Pd diffusion in the fcc Ir matrix, away from grain boundaries by DFT (r2SCAN) (remark: this method missed its lab check) => sum of migration energy and any defect formation energy 4.17 eV
grain boundary diffusion of Ti along the Σ5 (210)[001] symmetric tilt grain boundary in fcc Rh by DFT (r2SCAN) (remark: this method missed its lab check) => activation enthalpy of diffusion in the [001] direction, including any defect formation enthalpy 2.00 eV, activation enthalpy of diffusion in the [12̄0] direction, including any defect formation enthalpy 2.31 eV, minimum activation energy over directions, referenced to bulk diffusion -1.72 eV, segregation-corrected activation energy difference, Qgb + E_seg − Q_bulk (easiest direction) -1.79 eV
Al diffusion along the (101̄3)[12̄10] symmetric tilt grain boundary in hcp Ru by RPBE (remark: the same calculation in r2SCAN missed its lab check) => activation enthalpy of diffusion in the [12̄10] direction, including any defect formation enthalpy 2.84 eV, activation enthalpy of diffusion in the [303̄2̄] direction, including any defect formation enthalpy 4.36 eV, minimum activation energy over directions, referenced to bulk diffusion -1.60 eV, segregation-corrected activation energy difference, Qgb + E_seg − Q_bulk (easiest direction) -2.08 eV
Si self-diffusion in bulk diamond-cubic Si, charge 0 by DD-PBE0 (remark: not checked against measurements; not relaxed in its magnetic state) => sum of migration energy and any defect formation energy 4.12 eV